Calculated properties

crystal & space group & theory & intrinsic (phonon-limited) resistivity ρ at 300 K [μΩ·cm] & electron mean free path due to electron-phonon scattering at 300 K [nm] \\
\hline
Fe$_{3}$Zn & Pm-3m & phonons alone in PBEsol, with the spins held in order, at 300 K & 13.57 & 10.0 \\
FeCo$_{2}$ & I4/mmm & phonons alone in PBEsol, with the spins held in order, at 300 K & 2.53 & 55.2 \\